1. W₂MoSe₃Te₃ (Cm): MS2 (remark: doubtful: it includes the strain energy of another functional's geometry) energy of mixing from MoSeTe and WSeTe in the R3m structure -2.017 meV/atom
2. WMo₂Se₃Te₃ (Cm): LDA (remark: doubtful: it includes the strain energy of another functional's geometry) energy of mixing from MoSeTe and WSeTe in the R3m structure -1.679 meV/atom